Simulation summary

Crystal, Space group, Theory, Mean bond length at the Ca site for 12-fold coordination [Å]
Ca2IrGaO6, C2/m, r2SCAN, 2.737